First-principles data

When the (114) surface of Pd3PtAl4 (I4/mmm) is calculated with r²SCAN, the vacuum work function is 4.84 eV.